DFT results

Compound & Symmetry & Case & Method & Remark & Electron affinity [eV] & experiment \\
\hline
Hg2Zn3Se3Te2 & R3m & (11-20) surface, 8.5 Å film & HSE12 & - & 3.84 & - \\
HfO2 & Pbcn & (100) surface, 9.8 Å film & TASK & - & 1.82 & HfO2 (phase not stated): electron affinity 2.7 eV \\
monoclinic HgK$_2$Te$_2$ & C2/m, #12 & (010)-oriented surface, 10.6 Å thick & MS-PBEl & - & 2.62 & - \\
3R-CuO$_2$Sc & - & (11$\bar{2}$0)-oriented surface, 6.4 Å thick & DFT (PBEsol) & - & 2.05 & - \\
GeP & - & As replacing P (As$_{\mathrm{P}}$) in a sheet, 1 in every 18 substituted & SCAN & - & 4.41 & - \\
orthorhombic ordered PbSe$_{0.4}$Te$_{0.6}$ & Immm, #71 & (100)-oriented surface, 8.9 Å thick & r2SCAN meta-GGA & doubtful: the cells may differ in a second way, such as a distortion that only some of them made, so their differences needn't come from the stated change & 3.64 & - \\
orthorhombic AgGaO$_2$ & Pna2$_1$, #33 & (100)-oriented surface, 13.6 Å thick & HSE06 hybrid DFT & - & 4.77 & - \\
tetragonal AuC$_2$Na & P4/mmm, #123 & (110)-oriented surface, 13.1 Å thick & DFT-LDA & - & 4.61 & - \\
orthorhombic ordered Mg$_{0.5}$Zn$_{0.5}$Te & Pna2$_1$, #33 & (010)-oriented surface, 13.3 Å thick & OFR2 & - & 3.18 & - \\
monoclinic MoSe$_4$Zr & Cm, #8 & two-dimensional structure, 1-layer slab & r2SCAN meta-GGA & - & 5.63 & - \\
Bi3InSe6 & Cmc21 & (110) surface, 8.9 Å film & HSE06 hybrid DFT & - & 4.14 & - \\
orthorhombic OSr$_2$Te & Cmcm, #63 & (110)-oriented surface, 12.2 Å thick & r2SCAN+D3(BJ)-ATM & - & 2.30 & - \\
MgInVCl6 & P312 & (11-20) surface, 9.5 Å film & optB88-vdW & - & 5.58 & - \\
hexagonal AuCaP & P6$_3$/mmc, #194 & (11$\bar{2}$0)-oriented surface, 4.2 Å thick & HSE06 hybrid DFT & - & 3.02 & - \\
CsCuSe & Cmcm & (100) surface, 5.4 Å film & mBEEF & - & 0.79 & - \\
CuF$_3$ & - & Br replacing F (Br$_{\mathrm{F}}$) in a sheet, 1 in every 24 substituted & HISS & doubtful & 8.50 & - \\
trigonal Hg$_2$Se$_3$Zn & P3m1, #156 & (11$\bar{2}$0)-oriented surface, 4.2 Å thick & HSE06 hybrid DFT & - & 3.78 & - \\
rhombohedral Al$_3$GaPSb$_3$ & R3m, #160 & (11$\bar{2}$0)-oriented surface, 10.6 Å thick & HSE03+SOC & doubtful: this k-mesh is coarse for a metal & 4.20 & - \\
SnSe2 & R-3m & sheet, 5 layers & MS-PBEl & - & 5.28 & SnSe2 (P-3m1): electron affinity 5.18 eV (n-type) \\
monoclinic ordered Cs$_{0.2}$Rb$_{0.8}$F & C2/m, #12 & (010)-oriented surface, 8.0 Å thick & optPBE-vdW & - & 1.55 & - \\
MgPbSnSe3 & P3m1 & (11-20) surface, 8.3 Å film & HSE06 hybrid DFT & - & 3.23 & - \\
fergusonite LuNbO$_4$ & - & (010)-oriented surface, 10.8 Å thick & DFT (PBEsol) & - & 3.83 & - \\
InGaAl2P4 & I-42m & (100) surface, 5.6 Å film & optB88-vdW & - & 4.25 & - \\
BiSb3Se6 & P21/m & (100) surface, 11.4 Å film & MS1 & - & 4.46 & - \\